Calculations on a freestanding (0001) thin film (t = 1 nm) of Cu$_{2}$Al$_{3}$ (P$\bar{3}$m1, no. 164) (10-atomic-layer slab, both surfaces Al-terminated, unrelaxed spacing of 0.95 Å to the subsurface Cu layer, T = 300 K, transport along [1$\bar{1}$00]) with PBEsol on rescaled r2SCAN geometries (remark: not checked against measurements) yield a conductance per unit width in the ballistic limit (Fermi energy shifted by -0.2 eV) of 9.04 G₀/nm, a conductance per unit width in the ballistic limit (Fermi energy shifted by -0.1 eV) of 9.45 G₀/nm, a conductance per unit width in the ballistic limit (Fermi energy shifted by +0.1 eV) of 9.52 G₀/nm and a conductance per unit width in the ballistic limit (Fermi energy shifted by +0.2 eV) of 8.38 G₀/nm.

Calculations on a freestanding (0001) thin film (t = 2.38 nm) of Co (P6$_{3}$/mmc, no. 194) (12-layer slab at 300 K, current in the [11$\bar{2}$0] direction) with GGA-PBEsol (remark: not checked against measurements) yield a ballistic Landauer conductance per width of 34.8 G₀/nm, an area-specific ballistic conductance G$_{bal}$/A of 1.14 ×10¹⁵ S/m², a ballistic conductance per unit area relative to bulk of 1.02, a (σ/τ)/(σ/τ)_bulk at equal constant τ of 1.04 and a relative contribution of the majority spin channel to the total ballistic conductance of 44 %.